First-principles data

Within DFT (r2SCAN), a neutral In vacancy (site 2 of 3) in Sc2In3Ga3N8 [Cm] (32-atom cell) is found to have a theoretical widest gap near the Fermi level of 0.612 eV and a theoretical gap between filled and empty levels of 0.612 eV.
PbGeO4 [Pnc2] was studied in BLYP+D3(BJ) (remark: doubtful: it relaxed to a cell whose proportions differ from the given one's by over 8%), where its formation energy equals -1.29 eV per atom.
The (100) surface of Y2Rh2Zn [C2/c] (19.1 Å film) was studied in hybrid DFT (HSE06) (remark: doubtful: it includes the strain energy of another functional's geometry), where its surface energy equals 1.35 J/m².
Within hybrid DFT (HSE06), Cu substituting for Ni (5-fold site) in TiNi2Si3 [I4/mmm] (1 in 16) is found to have a substitution energy of 1.77 eV.
trigonal Ni2PtCoSi5 [P3m1] was studied in hybrid DFT (HSE06), where its density of states within about 0.2 eV of the Fermi level equals 0.279 states/eV per atom.
Within DFT (r2SCAN), the (010) monoclinic AuV surface [P21/m] (4.1 Å thick film) is found to have a surface energy of 1.61 J/m².
Within r2SCAN0, an In dopant on a Ga site (next to 1 N) in trigonal AlGa3NP3 [P3m1] (sublattice concentration 1/12) is found to have a theoretical widest gap near the Fermi level of 0.974 eV and a theoretical gap between filled and empty levels of 0.974 eV.
Within DFT (r2SCAN), a W dopant on a Cr site in tetragonal CrCu4Se4 [I-42m] (sublattice concentration 1/4) (remark: doubtful: it includes the strain energy of another functional's geometry) is found to have a substitution energy of 1.03 eV.
Al8N7P [Cm] was studied in hybrid DFT (HSE06), where its theoretical widest gap near the Fermi level equals 1.399 eV and its theoretical gap between filled and empty levels equals 1.399 eV.
Within r2SCAN+D3(BJ), orthorhombic SnHfS4 [Pmc21] is found to have a hole mass (harmonic mean over directions) of 0.806 m_e.
Within DFT-PBEsol, tetragonal NiTaTi2 [P4/mmm] (remark: doubtful: it relaxed to a cell whose proportions differ from the given one's by over 8%) is found to have a volume of 15.1 Å³ per atom.
Within v2-sregTM, a freestanding sheet of orthorhombic vanadium diselenide (VSe2) [Cmce] (2 monolayers) is found to have an ionization energy of 5.54 eV.
The (11-20) surface of SrPtPdO6 [P312] (7.8 Å film) was studied in mBEEF, where its density of states within about 0.2 eV of the Fermi level equals 0.961 states/eV per atom.
An As dopant on a Sb site (site 1 of 3) in monoclinic BiSb3S6 [P21/m] (x_As = 8.33%) was studied in HSEsol, where its theoretical widest gap near the Fermi level equals 1.313 eV and its theoretical gap between filled and empty levels equals 1.313 eV.
Within rev-vdW-DF2, neutral Ag on the Si site in hexagonal AgSrSi [P63/mmc] (24-atom supercell, referenced to the pure elements) (remark: doubtful: it includes the strain energy of another functional's geometry) is found to have a formation energy of 0.24 eV.
the (010) orthorhombic BiIn2Au3 surface [Cmcm] (3.8 Å thick film) was studied in DFT (r2SCAN), where its density of states within about 0.2 eV of the Fermi level equals 0.455 states/eV per atom.
the (010) monoclinic Pt2SrAs2 surface [P21/c] (8.9 Å thick film) was studied in DFT (r2SCAN), where its mean distance to the nearest neighbour equals 2.613 Å, its distance between the film's outermost nuclei equals 7.114 Å and its shortest distance between two atoms equals 2.448 Å.
Within DFT (r2SCAN), Fe2CoPtNi2 [P4mm] is found to have a density of states within about 0.2 eV of the Fermi level of 0.812 states/eV per atom, a spin polarisation near the Fermi level of -64.12 % and a largest spin moment on one atom of 2.962 μB.
orthorhombic Ag4Pd10NbTa [Cmmm] was studied in DFT (r2SCAN), where its mean distance from Ta to its 12 nearest neighbours equals 2.759 Å.
the (010) monoclinic GaCa2GeAs surface [P21/m] (4.1 Å thick film) was studied in r2SCAN+D3(BJ), where its electron affinity equals 2.17 eV.
the (001) tetragonal IrCa4 surface [I41/amd] (4.0 Å thick film) was studied in DFT (r2SCAN), where its density of states within about 0.4 eV of the Fermi level equals 0.645 states/eV per atom.
Within HSE12s, Nb3Pd [Cmmm] is found to have a density of states within about 0.2 eV of the Fermi level of 0.705 states/eV per atom and a mean Fermi velocity of 5.468 10⁵ m/s.
Within hybrid DFT (HSE06), the (110) surface of Ti2CrZn [P4/mmm] (6.5 Å film) is found to have a work function of 4.35 eV.
the (100) tetragonal AuPt2 surface [I4/mmm] (5.6 Å thick film) was studied in EAM (force field), where its surface energy equals 1.11 J/m².